[MACE-MPA-0 (machine-learned potential)] LiZn2GaO4 (I-42m, No. 121): lowest zone-center optical phonon frequency (negative if imaginary) = 147.6 cm⁻¹
[PET-MAD-S 1.6 (machine-learned potential)] In2AlBSb4 (P-42m, No. 111): elastic stiffness constant C44 = 36.50 GPa, highest Gamma-point phonon wavenumber of the calculated cell = 449.7 cm⁻¹, isotropic Poisson ratio (VRH) = 0.275, estimated Vickers hardness (empirical correlation) = 4.379 GPa, isotropic aggregate VP = 4.132 km/s, transverse elastic wave velocity in the polycrystal = 2.300 km/s